Computed values

Ca4CmO(BO3)3 [Cm] by r²SCAN -> shortest B–O distance 1.37 Å, shortest Cm–O bond length 2.27 Å, shortest Ca–O distance 2.31 Å
MgHfZr [I4mm] by r²SCAN -> Hf–Hf nearest-neighbor distance 3.07 Å, Mg–Mg nearest-neighbor distance 3.07 Å, Zr–Zr nearest-neighbor distance 3.07 Å
LaIr2Ge [I41/amd] by r²SCAN -> shortest Ir–Ge distance 2.48 Å, shortest La–Ir distance 3.16 Å
La5Sn [Cmmm] by r²SCAN -> La–La nearest-neighbor distance 3.55 Å, shortest La–Sn distance 3.55 Å
TlAlIrO6 [P-31c] by r²SCAN -> shortest Al–O distance 1.89 Å, shortest Ir–O distance 1.92 Å, shortest Tl–O distance 2.27 Å
FrKBr2 [R-3m] by r2SCAN+rVV10 -> shortest K–Br distance 3.31 Å, shortest Fr–Br distance 3.65 Å
LaMg9Ga3 [C2/m] by r²SCAN -> shortest Mg–Ga distance 2.84 Å, Mg–Mg nearest-neighbor distance 2.93 Å, shortest La–Mg distance 3.48 Å
Cs2MnCl4F2 [I4/mmm] by r2SCAN+U+rVV10 -> shortest Mn–F distance 1.81 Å, shortest Mn–Cl distance 2.29 Å, shortest Cs–F distance 3.47 Å
Rb2Li2PuO4 [C2/m] by r2SCAN+U -> shortest Li–O distance 1.96 Å, shortest Pu–O distance 2.22 Å, shortest Rb–O distance 2.94 Å
Sc4CoCu [P4/mmm] by r²SCAN -> shortest Sc–Co distance 2.72 Å, shortest Sc–Cu distance 2.77 Å
Sc2MoRh9 [P4/mmm] by r²SCAN -> shortest Mo–Rh distance 2.67 Å, Rh–Rh nearest-neighbor distance 2.67 Å, shortest Sc–Rh distance 2.73 Å
Eu2As6O11 [P1] by r²SCAN -> shortest As–O distance 1.68 Å, shortest Eu–O distance 2.46 Å
Sc5TiAs6 [C2/m] by r²SCAN -> shortest Ti–As distance 2.65 Å, shortest Sc–As distance 2.71 Å
Na2Eu(CO3)F3 [Pbca] by r²SCAN -> shortest C–O distance 1.26 Å, shortest Na–F distance 2.21 Å, shortest Na–O distance 2.25 Å, shortest Eu–F distance 2.34 Å
Ca2Rh5InAs2 [P4/mbm] by r²SCAN -> shortest Rh–As distance 2.44 Å, shortest Ca–As distance 2.80 Å, shortest Rh–In distance 2.84 Å
Sr2CaRh2 [Immm] by r²SCAN -> Rh–Rh nearest-neighbor distance 2.63 Å, shortest Ca–Rh distance 2.90 Å, shortest Sr–Rh distance 3.18 Å